1. a-SiO<sub>2</sub> with a surface OH coverage of 4.1 per nm², dicarbonyl(methylcyclopentadienyl)(nitrosyl)molybdenum adsorbed on a full inhibitor layer of bis(dimethylamino)dimethylsilane (bound by SiMe2(NMe2)2 + H* → SiC4H12N* + C2H7N; 2.1 per nm²), less one molecule per cell,, 1.45 nm² cell: r2SCAN+rVV10 (remark: one patch of a glass that a learned potential made; the reference layer relaxed to a lower form; the slab has a lower form) shortest oxygen–hydrogen distance, from the molecule to an inhibitor 2.50 angstrom, Mo height of the precursor above the pristine layer's top heavy atom -0.6 angstrom, total Bader charge of the adsorbed molecule 0.00 e
2. bare copper(111), tricarbonyl(trimethylenemethane)ruthenium adsorbed on a full inhibitor layer of p-toluidine (bound by toluidine → C7H8N* + ½ H2; 4.0 per nm²), less one molecule per cell,, 1.48 nm² cell: r2SCAN+rVV10 shortest oxygen–hydrogen distance, from the molecule to an inhibitor 2.58 angstrom, Ru height of the precursor above the pristine layer's top heavy atom 0.9 angstrom, total Bader charge of the adsorbed molecule -0.02 e